Calculated properties

formula & symmetry & theory & volume per atom [Å³/atom] \\
\hline
V$_{2}$MoRu & Fm$\bar{3}$m, no. 225 & r2SCAN+SOC & 13.8 \\